First-principles data

According to r²SCAN, β-NaFeO2-type GaLiS2 has an electronic permittivity by r2SCAN of 4.54.
At the r²SCAN level, FGe4Na5Nd4O16 (I-4, no. 82) shows an electronic permittivity by r2SCAN of 3.20.